{"compound": "Ca4Bi2O", "space_group": "I4/mmm", "method": "r²SCAN+rVV10 with the gap of HSE06, with independent particles", "imaginary part of the film's refractive index at 365 nm": 1.73, "365 nm refractive index (RI) of the film": 3.53}